Crystal & Symmetry & System & Theory & Remark & Calculated VBM–CBM gap [eV] & experimental value \\
\hline
BaSrZr2O6 & Cmcm & +1.6% biaxial strain in the (001) plane, other dimensions held & mBJ & - & 4.26 & - \\
ordered Ge0.5Sn0.5Se2 & - & ultrathin sheet & PBE+D3(BJ) & - & 0.25 & - \\
NaAlTe2 & I4/mcm & +4.5% uniaxial strain along [100], other dimensions held & HSEsol & doubtful: the step to a band edge, which was taken from another method's bands, may not hold here & 2.04 & - \\
SnPbGeSi & Pmm2, No. 25 & biaxially strained by +1.5% in the (001) plane & SCAN & - & 0.00 & - \\
ZnAl2O4 spinel & Fd-3m & - & PBEsol+D3(BJ) & - & 4.00 & - \\
zinc silicate-II & - & uniaxial strain ∥ [001]: +2.4% & PBE & - & 2.81 & unstrained Zn2SiO4 (willemite, R-3): band gap 5.4 eV \\
HfZr2TiO8 & I-4, No. 82 & biaxially strained by +2% in the (001) plane & r²SCAN & - & 3.69 & - \\
cubic lanthanum aluminate & Pm-3m, No. 221 & uniaxial ε_[110] = +3%, ε_⊥ = 0 & PBE & - & 3.23 & unstrained LaAlO3 (amorphous): band gap 5.6 eV \\
indium niobate & Cmmm, No. 65 & - & PBE & - & 2.10 & - \\
cubic perovskite rubidium germanium iodide & - & - & GW (G0W0 from PBE) & - & 0.75 & - \\
CuPt-ordered In0.5Ga0.5P & R3m, No. 160 & - & TPSS & - & 0.71 & band gap 1.85 eV (CuPt-ordered, 298 K, ordered alloy, smallest gap observed) \\
ordered In0.5Ga0.5Te & I222, No. 23 & biaxially strained by -3% in the (001) plane & PBE & - & 0.00 & - \\